First-principles data

With SCAN, we obtain for Si-site B (next to 4 Si) in Ge₃Si₄Sn [P3m1, no. 156] (1 of 16 replaced) (remark: doubtful: it includes the strain energy of another functional's geometry) a substitution energy E_sub of 0.92 eV.